DFT results

AlBCu2Se4 (I-4), +1.5% uniaxial strain along [001] by DFT (r2SCAN) (remark: without LO-TO splitting) → top optical phonon 536 cm⁻¹
GeHfO8Si2 (Cmm2) by evGW0@r²SCAN → computed band gap 5.5 eV